compound; space group; case; theory; result
tetragonal Ca₂IrPd₃Ga₄; P4̄m2, no. 115; -; DFT-r2SCAN; "quadrupole coupling size (Ir) 285 MHz; highest NQR line (Ir) 142 MHz"
orthorhombic potassium metatitanate; Cmcm, no. 63; point defect Al_{Ti}; r2SCAN with HSE06 band edges; transition level above valence band (+1/0) 1.05 eV
Ag2ZnF4; Pbam; -; DFT-r2SCAN; hole Frohlich coupling 9.94
orthorhombic K₂NiI₂Br₂; Fmmm, no. 69; -; r2SCAN+U+rVV10; net magnetic moment 0.0 μB per atom